PBEsol run on Zr6CuGe2 [P-62m] finished: formation enthalpy = -0.53 eV/atom
TM run on orthorhombic barium titanate, point defect Rb_{Ba}, on 1 of 8 sublattice sites (remark: doubtful) finished: net magnetic moment of the simulation cell (spin only) = 0.326 μ_B, maximum spin magnetic moment on a single atom = 0.021 μ_B
PBEsol run on trirutile Ta2VO6, point defect Ni_{V}, on 1 of 4 sublattice sites (remark: not the ground state; doubtful: the moment doesn't fit the electron count, so bands are partly filled on this k-mesh) finished: net magnetic moment of the simulation cell (spin only) = 9.667 μ_B, maximum spin magnetic moment on a single atom = 1.898 μ_B
LDA run on KCN (potassium cyanide) [Cc], (010) slab, t_film = 4.4 Å finished: electron affinity χ = 1.23 eV
SOGGA11 run on CuMnBr6 [C2/m] (remark: doubtful: the cells may differ in a second way, such as a distortion that only some of them made, so their differences needn't come from the stated change) finished: average DOS within approximately ±0.4 eV of the Fermi level = 0.683 states/eV per atom, degree of spin polarisation around E_F = -1.35 %
LDA run on Mn3PtS8 [R-3m] finished: net spin moment = 0.74 μ_B/atom
r2SCAN+rVV10 run on Hf3Te2 [I4/mmm], point defect Ti_{Hf} (10-fold site), with 3.7% titanium finished: average DOS within approximately ±0.4 eV of the Fermi level = 0.524 states/eV per atom
rev-vdW-DF2 run on Zr2TiVC4 [R3m], point defect W_{V}, on 1 of 4 sublattice sites finished: average DOS within approximately ±0.4 eV of the Fermi level = 0.287 states/eV per atom